DFT results

initially bare Si(100), with buckled dimers (p(2×2)), after adsorbing 10.2 S per nm², 1.18 nm² cell by r2SCAN+rVV10 (remark: a rebuilt layer, which a real surface needn't reach; from a provisional projection) → bond-averaged S-Si ICOHP for added S atoms with Si coordination number 2 -6.48 eV, mean S-Si bond order (ICOBI) for added S bonded to 2 Si 0.92
amorphous gallium zinc oxide with an atomic Ga:Zn ratio of 1:5, Zn atom (bonded to 4 O; 3.09 Å from the defect) at an O vacancy holding one H (charge -1; as H on metal; the missing O was bonded to 1 Ga and 3 Zn; nearest metals Ga at 1.7 Å, Zn at 1.8 Å, Zn at 2.3 Å, Zn at 2.6 Å and Zn at 3.1 Å) by HSE06 on r2SCAN geometries (remark: such values missed their lab check; a learned potential made the glass; it may ionize in a larger cell; metals trap two of the electrons, and in HSE06 such forms are almost never as stable as charge +1) → ⁶⁷Zn C_Q 18.5 MHz
β-gallium(III) oxide in C2/m, No. 12, Re(Ga), Ga site surrounded by 6 O atoms averaging 2.00 Å away, m_tot(q = +3) = 1 μB, m_tot(q = +2) = 2 μB by DD-r2SCAN → trap level Et − Ev (2+/3+) 1.54 eV, trap depth Ec − Et (2+/3+) 4.01 eV
the reaction SiCl4* → SiCl3* + Cl* on Ni-terminated δ-Ni2Si(100) (axes b < a < c) precovered with 2.9 CH2CHCH2 per nm², 1.05 nm² cell by rev-vdW-DF2 (remark: the layer rearranges into a higher form than its reference, and a lower one may exist) → stretched Si-Cl bond length in the TS geometry (bond breaking) 2.17 Å, abs(ν_imag) at the TS, rigid slab 117 cm⁻¹, transition-state net Bader charge of the adsorbate -0.24 e, zero-point energy correction to the forward activation energy -0.02 eV
Pd(111) clean surface, reaction MoCl5 → MoCl4* + Cl* (dissociative adsorption), 1.05 nm² slab cell by transition-state theory on rev-vdW-DF2//r2SCAN+rVV10 (remark: r2SCAN+rVV10 missed its lab check on barriers; its electronic state is in doubt) → base-10 logarithm of the rate constant (s⁻¹) at 100 °C, with the adsorbed state as the initial state 11.5, base-10 logarithm of the rate constant (s⁻¹) at 200 °C, with the adsorbed state as the initial state 11.8, base-10 logarithm of the rate constant (s⁻¹) at 300 °C, with the adsorbed state as the initial state 12.0, base-10 logarithm of the rate constant (s⁻¹) at 400 °C, with the adsorbed state as the initial state 12.1
F-decorated V_N near the interface between Si3N4 and the polar GaN surfaces, in the GaN, 6.0 Å away from interface 2 with Si3N4, nitrogen face (000-1) by r²SCAN (remark: one site in one model; shallow levels aren't counted) → stable charge state q at EF = EV (GaN) 2 e, most stable defect charge when the Fermi energy is at the bottom of the GaN conduction band 0.00 e
amorphous indium zinc oxide with an atomic In:Zn ratio of 1:3, Zn atom (with a share of the trapped electrons; neighbours O at 1.98, 2.01 and 2.08 Å; nearest metal In at 2.68 Å; 1.86 Å from the defect) at an O vacancy holding one H (charge -1; as H on metal; the missing O was bonded to 1 In and 3 Zn; nearest metals Zn at 1.9 Å, Zn at 2.0 Å, Zn at 2.1 Å, In at 2.2 Å and Zn at 3.1 Å) by LAK on r2SCAN geometries (remark: such values missed their lab check; a learned potential made the glass; it may ionize in a larger cell; metals trap two of the electrons, and in HSE06 such forms are almost never as stable as charge +1; the sign means little, as η is near 1) → ⁶⁷Zn C_Q -18.1 MHz, EFG asymmetry parameter η 0.90
β-Si3N4(0001) with 6.0 NH2/nm² and 6.0 NH/nm², band of the Si-N stretch of NH2 bonded to Hf and Si (4 modes per cell) at the reacting site after the step N-HfCl3* + NH3 → N-HfCl2(NH2)* + HCl (earlier: HfCl4 binds at N-H and loses Cl as HCl), lateral cell size 1.5 nm² by r2SCAN+rVV10 (remark: the product may have lower forms) → average length of the stretching bonds 1.759 Å, axial component of the bond's Cartesian interatomic force constant 16.5 eV/Å²
alpha-Al2O3 in R-3c, La on Al's site next to Zr on Al's site, charge +2, spin 1/2, about C1 symmetry, nucleus: Al with 6 O at 1.77 to 2.24 Å, 2.24 Å from the atom with the most spin by PBEsol on HSE06 geometries (remark: the isotropic part lacks core polarization) → ²⁷Al isotropic hyperfine coupling constant -11.8 MHz, b(²⁷Al) = (A∥ − A_iso)/2 -0.01 MHz
gas-phase dissociative electron attachment e⁻ + TeH(NEt2) → Te(NEt2)⁻ + H by r2SCAN-D4//ωB97X-D3(BJ) (remark: not checked against measurements) → 0 K thermochemical threshold energy 0.81 eV
vacancy-compensated La-doped Pca2₁ HfO2, La on 6.25% of cation sites and vacancies on 1.56% of O sites, (001)-oriented film at +3% epitaxial strain, biaxial, one Hf30La2O63 special quasirandom structure, uniform switching through the Pbcm phase, oxygen ions passing through the cation planes by r2SCAN+rVV10 → average displacement of the anions with respect to the cations 0.779 Å, path-averaged effective charge of an anion -2.11 e
hydroxylated monoclinic HfO2(-111), with 2.3 terminal OH and 2.3 bridging OH per nm², band of the symmetric Si-Cl stretch of Cl bonded to Si (mixed with the Hf-O stretch of O bonded to Hf and Si; Si-Si stretch of Si bonded to three Cl and Si; the higher in wavenumber of 2 such; one mode per cell) at the reacting site after the step O-H* + Si2Cl6 → O-Si(SiCl3)Cl2* + HCl (SiCl3 = trichlorosilyl), 1.3 nm² cell by rev-vdW-DF2 (remark: such values missed their lab check in r2SCAN+rVV10; the product may have lower forms) → vibrational frequency in the harmonic approximation 509 cm⁻¹
Ti_3 cluster on monolayer MoS2, most stable structure located, not reacted with the substrate by GGA-PBEsol (remark: the same calculation in r2SCAN+rVV10 missed its lab check; the intact adatom is only metastable; rests on an intact structure that is metastable against reacting with the surface) → cluster binding energy per atom vs. separated adatoms on the surface (positive = bound) 1.39 eV, energy cost of splitting off one atom as an isolated adatom 2.98 eV
aqueous cleavage of the Si-Si bond of SiH2-Si on an edge of a ten-atom silicon cage capped with H, as on a (100) face (a cluster model of silicon), by OH⁻ with N(CH3)4⁺, associative mechanism, 3 additional explicit waters, preformed etchant complex at 1 mol/L by PBE0-D3(BJ)/SMD//B3LYP-D4 (remark: this method missed its lab check; no saddle was found, so a constrained structure stands in for it) → G_rel of the second TS (Si–Si bond rupture, 25 °C, zero at the isolated reactants) 43.4 kJ mol⁻¹
wurtzite AlN in P63mc, interstitial N, charge -1, Cs symmetry, local vibrational mode: the only one, an asymmetric N-N-Al stretch by RPBE at r2SCAN's lattice → vibrational frequency in the harmonic approximation 1099 cm⁻¹
amorphous gallium zinc oxide with an atomic Ga:Zn ratio of 1:1, Ga atom (neighbours O at 1.84, 1.89 and 1.89 Å; H at 1.60 Å; nearest metal Zn at 2.84 Å; 1.6 Å from the defect) at an O vacancy holding one H (charge 0; as H on metal; the missing O was bonded to 2 Ga and 2 Zn; nearest metals Ga at 1.7 Å, Ga at 1.9 Å, Zn at 2.2 Å, Zn at 2.4 Å and Zn at 3.5 Å) by LAK on r2SCAN geometries (remark: a learned potential made the glass; this form is never the stable one in HSE06) → s-like net spin within the atom's PAW radius 0.015 electrons, p spin population ρp inside the atom's PAW sphere 0.019 electrons, local d spin magnetization in the PAW sphere 0.003 electrons